- ferroelectric orthorhombic hafnia, scandium–titanium defect pair (Sc_Hf–Ti_Hf), charge 0, spin 1/2, about C1 symmetry, nucleus: O with 1 Ti at 2.03 Å and 2 Hf at 2.08 to 2.16 Å, 2.56 Å from the atom with the most spin: PBEsol on HSE06 geometries (remark: a lower, rearranged state exists; the electron may be partly the host's own) ¹⁷O isotropic hyperfine coupling constant -7.38 MHz, ¹⁷O dipolar hyperfine coupling T (A∥ = a_iso + 2T) -18.2 MHz, e²qQ/h for ¹⁷O -1.29 MHz, spin-up minus spin-down electron count in the atom's Voronoi cell 0.118 electrons